* fluorinated (-111) surface of monoclinic HfO2 with 18.3 F atoms per nm², N atom (bonded to 2 C and Zr; one of 2 alike) of intact adsorbed Zr(NMe2)4, surface coverage 0.76 nm⁻²: r²SCAN+rVV10 (remark: the surface is metastable, as it has a lower form; a bond of the surface opens) interatomic distance between bonded N and C atoms 1.45 Å, interatomic distance between bonded N and Zr atoms 1.99 Å, height above the topmost non-hydrogen atom of the adsorbate-free surface 1.8 Å